DFT results

Compound  Space group  System  Method  Remark  Result
3C-SiC  F$\bar{4}$3m  iron substituting for carbon, charge +1, 1 unpaired electron, Fe relaxed off the site, like an interstitial beside a vacancy, no free-carrier scattering, 1e20 defects/cm³, 300 K, relaxation-time approximation  r²SCAN + T-matrix and Boltzmann transport  this method missed its lab check on dopants that give free carriers; the defect's scattering is probably a little low; leaves out scattering by the defect's spin or reorientation; may not be converged in the phonon mesh  frequency below which phonons carry 50% of the heat 1.9 THz; phonon mean free path ℓ at which the normalised accumulated κ is 50% 3800 nm
the gas-phase reaction ReCp(CO)2(NMe3) → ReCp(CO)2 + NMe3  -  -  ωB97M(2)//PBE0-D3(BJ)  not checked against measurements  bond dissociation enthalpy at 298 K 193.3 kJ mol⁻¹